DFT results

When a Ga4NP2Sb(11-20) slab (space group P3m1, #156) (9.5-Å-thick slab) is calculated with r2SCAN+D3(BJ)-ATM, the IP is 4.80 eV.
We ran r2SCAN+D3(BJ) on an atomically thin sheet of InSb5Se4Te5 (space group Cm, #8) (1-layer slab) (remark: doubtful) and found that its IP is 5.03 eV.